Calculated properties

Ta replacing one Ni atom in the topmost atomic layer of the Ni-terminated (100) surface of δ-Ni2Si (cell edges b₀ < a₀ < c₀) was studied in rev-vdW-DF2 (remark: this method missed its lab check on pure metals; the clean slab may be magnetic; run without spin, though it may be magnetic), where its substitution energy of Ta for Ni relative to solid Ta and ferromagnetic bulk Ni equals 1.57 eV.
Cu substituting for one Sc atom at a depth of 4.9 Å in Al/Sc-terminated Al3Sc(111) was studied in RPBE on rescaled rev-vdW-DF2 geometries (remark: the same calculation in rev-vdW-DF2 missed its lab check on pure metals), where its Cu_Sc defect formation energy with chemical potentials from solid Cu and solid Sc equals 2.35 eV.
Si antisite (Ni site, 5.0 Å below the surface) in Ni/Si-terminated NiSi(010) (cell edges b₀ < a₀ < c₀) was studied in r2SCAN+rVV10 on rescaled rev-vdW-DF2 geometries (remark: the same calculation in rev-vdW-DF2 missed its lab check on pure metals), where its substitution energy of Si for Ni relative to solid Si and ferromagnetic bulk Ni equals 2.73 eV.
a single Ti dopant replacing a host atom 5.2 Å under the Rh(110) surface was studied in BEEF-vdW on rescaled rev-vdW-DF2 geometries (remark: the same calculation in rev-vdW-DF2 missed its lab check on pure metals), where its Ti_Rh defect formation energy with chemical potentials from solid Ti and solid Rh equals -2.46 eV.
Within r2SCAN+rVV10 on rescaled rev-vdW-DF2 geometries, S substituting for one Si atom at a depth of 4.5 Å in Si-terminated CoSi2(111) (remark: the same calculation in rev-vdW-DF2 missed its lab check on pure metals; the thin clean slab is slightly more stable with its upper planes slid) is found to have an incorporation energy of S in place of Si (vs. gaseous H2S less H2 for S, crystalline Si for the removed atom) of 0.98 eV and a segregation energy relative to the equivalent site 6.1 Å below the surface (negative if this site is favored) of 0.01 eV.
Within BEEF-vdW on rescaled rev-vdW-DF2 geometries, the CsCl-type RuSi(110) slab with one S-for-Si substitution 2.1 Å below its Ru/Si-terminated surface (remark: the same calculation in rev-vdW-DF2 missed its lab check on pure metals) is found to have an incorporation energy of S in place of Si (vs. gaseous H2S less H2 for S, crystalline Si for the removed atom) of 2.03 eV and a segregation energy relative to the equivalent site 4.2 Å below the surface (negative if this site is favored) of -0.21 eV.
Cl substituting for one Si atom at a depth of 1.9 Å in Si-terminated TaSi2(10-12) (chlorine relaxes away from the ideal site) was studied in rev-vdW-DF2 (remark: this method missed its lab check on pure metals; a host atom moved far off its site; metastable, as a structure with a displaced host atom lies lower), where its substitutional formation energy E_f (μ_Cl from gaseous HCl minus 1/2 H2, μ_Si from bulk solid Si) equals 1.73 eV and its segregation energy relative to the equivalent site 4.2 Å below the surface (negative if this site is favored) equals -1.39 eV.
As substituting for one Ir atom at a depth of 2.3 Å in Al/Ir-terminated IrAl(110) was studied in rev-vdW-DF2 (remark: this method missed its lab check on pure metals), where its substitution energy E_sub with AsH3 gas minus 3/2 H2 as the As reservoir and solid Ir as the Ir reservoir equals 1.83 eV and its segregation energy relative to the equivalent site 4.4 Å below the surface (negative if this site is favored) equals -0.86 eV.
Within BEEF-vdW on rescaled rev-vdW-DF2 geometries, N in place of one Ta atom 0.6 Å below the N-terminated ε-TaN(10-11) surface (nitrogen relaxes away from the ideal site) (remark: the same calculation in rev-vdW-DF2 missed its lab check on pure metals; metastable, as the impurity lies over 1 eV lower away from the site) is found to have a substitution energy E_sub with NH3 gas minus 3/2 H2 as the N reservoir and solid Ta as the Ta reservoir of 2.62 eV.
a single C dopant replacing a host atom 5.2 Å under the Mo(111) surface (carbon relaxes away from the ideal site) was studied in RPBE on rescaled rev-vdW-DF2 geometries (remark: the same calculation in rev-vdW-DF2 missed its lab check on pure metals), where its reaction energy for C substitution on the Mo site, consuming CH4(g) and producing 2 H2(g) and Mo(s) equals 4.12 eV.
Within r2SCAN+rVV10 on rescaled rev-vdW-DF2 geometries, the θ-CuAl2(001) slab with one Ag atom substituted at the Cu site 1.0 Å below its Al-terminated surface (remark: the same calculation in rev-vdW-DF2 missed its lab check on pure metals) is found to have an Ag_Cu defect formation energy with chemical potentials from solid Ag and solid Cu of 0.56 eV and a segregation energy relative to the equivalent site 3.5 Å below the surface (negative if this site is favored) of -0.41 eV.
substitutional W at the Nb site 4.1 Å below the Si-terminated NbSi2(10-12) surface was studied in r2SCAN+rVV10 on rescaled rev-vdW-DF2 geometries (remark: the same calculation in rev-vdW-DF2 missed its lab check on pure metals), where its W_Nb defect formation energy with chemical potentials from solid W and solid Nb equals 0.79 eV.
Within BEEF-vdW on rescaled rev-vdW-DF2 geometries, B substituting for one Si atom at a depth of 3.0 Å in Co/Si-terminated CoSi(100) (remark: the same calculation in rev-vdW-DF2 missed its lab check on pure metals; the clean slab may be magnetic) is found to have a substitution energy E_sub with BH3 gas minus 3/2 H2 as the B reservoir and solid Si as the Si reservoir of 0.65 eV.
the P_Si defect 2.6 Å beneath the Si-terminated MnP-type RhSi(011) surface (cell edges b₀ < a₀ < c₀) was studied in RPBE on rescaled rev-vdW-DF2 geometries (remark: the same calculation in rev-vdW-DF2 missed its lab check on pure metals), where its substitution energy E_sub with PH3 gas minus 3/2 H2 as the P reservoir and solid Si as the Si reservoir equals 0.47 eV and its segregation energy relative to the equivalent site 4.2 Å below the surface (negative if this site is favored) equals 0.14 eV.
Within r2SCAN+rVV10 on rescaled rev-vdW-DF2 geometries, Br substituting for one Rh atom at a depth of 4.3 Å in Al/Rh-terminated RhAl(110) (remark: the same calculation in rev-vdW-DF2 missed its lab check on pure metals) is found to have a substitutional formation energy E_f (μ_Br from gaseous HBr minus 1/2 H2, μ_Rh from bulk solid Rh) of 6.66 eV.
a single N dopant replacing a host atom 4.6 Å under the W(100) surface (nitrogen relaxes away from the ideal site) was studied in RPBE on rescaled rev-vdW-DF2 geometries (remark: the same calculation in rev-vdW-DF2 missed its lab check on pure metals), where its substitution energy E_sub with NH3 gas minus 3/2 H2 as the N reservoir and solid W as the W reservoir equals 3.29 eV.